DFT results

* freestanding (101)-oriented Hf0.5Zr0.5O2 thin film 6 cation layers thick, cut from the ferroelectric orthorhombic Pca2_1 phase, polar axis c, Hf and Zr in alternate planes, 1×2 cell, with 1 × (O²⁻ added on the positive face and O²⁻ taken off on the negative face) per 74 Å² cell: LDA on r²SCAN+rVV10 geometries (remark: not checked against measurements) ΔE_vac (P+ surface minus P− surface) 0.32 eV
* a free-standing (001) film of 2 cation layers cut from polar orthorhombic (Pca21) HfO2, polar axis c, with 2 H2O taken up on each face per 26 Å² cell: HSE06 on r²SCAN+rVV10 geometries (remark: not checked against measurements; it may have no barrier to the lower form; sensitive to the arrangement of H; only metastable) ΔE_vac (P+ surface minus P− surface) -0.43 eV
* freestanding (011)-oriented ZrO2 thin film 8 cation layers thick, cut from the ferroelectric orthorhombic Pca2_1 phase, polar axis c, with 1 × (O replaced by NH) on each face per 38 Å² cell: r²SCAN+rVV10 (remark: not checked against measurements; it may have no barrier to the lower form; sensitive to the arrangement of H; only metastable) ΔE_vac (P+ surface minus P− surface) -1.07 eV